| formula | symmetry | measured | functional | remark | formation energy per atom [eV atom⁻¹] |
|---|---|---|---|---|---|
| Ta2VCN2 | Ama2 | - | r²SCAN-L | - | -0.89 |
| TaZr3Ti2N6 (tantalum zirconium titanium nitride) | P-3m1 | - | r²SCAN | - | -1.76 |
| Ga5Al3N7As | P3m1 | - | r²SCAN | - | -0.75 |
| Nb2Pt | I4/mcm | - | r²SCAN | - | -0.45 |
| AlTlBiAsTe4 | P2/m | - | r²SCAN | - | -0.06 |
| Sc4Nb3VSi4 (scandium niobium vanadium silicide) | I-42m | - | r²SCAN | - | -0.69 |
| Cs3ZnF6 | P-1 | - | HSE06 | - | -2.35 |
| HfZr2Se6 (hafnium zirconium selenide) | P-31m | - | PET-OMat-S+D3(BJ) (machine-learned potential) | - | -1.34 |
| HgZn3S2Te2 | P3m1 | - | LDA | - | -0.42 |
| InHBrI | R3m | - | r²SCAN+D3(BJ) | doubtful: it relaxed to a cell whose proportions differ from the given one's by over 8% | -0.30 |
| Nb4V2Cu3Au | Amm2 | - | PET-OMAD-S (machine-learned potential) | - | -0.03 |
| Ti-Cu compound TiCu2 | Cmcm | - | r²SCAN | - | -0.12 |
| NaRbBi2Te4 | C2 | - | SevenNet-0 (machine-learned potential) | - | -0.54 |
| ordered MgSnP0.5As1.5 | C2 | - | r²SCAN | - | -0.42 |
| Hf3ZrAl2 | P-3m1 | - | HSE06 | doubtful: it includes the strain energy of another functional's geometry | -0.32 |
| calcium hafnium oxide | R3c | CaHfO3 (Pnma): formation enthalpy -425.1 kcal/mol (298 K) | RPA@r²SCAN | doubtful: it includes the strain energy of another functional's geometry | -3.63 |
| B5AlAs2Sb4 | P3m1 | - | r²SCAN | - | 0.27 |
| RaSrSTe | R3m | - | PET-MAD-S 1.6 (machine-learned potential) | - | -2.13 |
| Cd2ZnSTe2 | Imm2 | - | PET-MAD-S 1.6 (machine-learned potential) | - | -0.64 |
| Li3AsSe3S | Cm | - | r²SCAN | - | -0.87 |
| Ag3BiTe4 (silver bismuth telluride) | I-42m | - | r²SCAN+SOC | - | -0.04 |
| TaNO | C2/m | - | r²SCAN+D3(BJ)-ATM | - | -2.15 |
| half-Heusler ZrRuTe | - | - | revTPSS | - | -0.69 |
| Mo-Co-Cu compound Mo2Co3Cu | P-6m2 | - | r²SCAN | - | 0.31 |
| In5NP4 | I-4 | - | PBEsol | - | -0.12 |
| LaCuO3 (lanthanum copper oxide) | R-3c | - | LDA | - | -2.30 |
| Al2Ga2PAsSb2 | Amm2 | - | HSE06 | - | -0.37 |
| strontium selenogallate | I422 | - | PBEsol+SOC | doubtful: it includes the strain energy of another functional's geometry | -1.02 |
| CdMg4SSe4 | Imm2 | - | r²SCAN | - | -1.36 |
| Fr3At2IBr3Cl3 | Cm | - | PBEsol | - | -1.19 |
| ordered In0.375Ga0.625Sb | P3m1 | - | PBEsol | - | -0.07 |
| Ba2S3 (barium sulfide) | P-1 | - | rVV10 | doubtful: it includes the strain energy of another functional's geometry | -1.77 |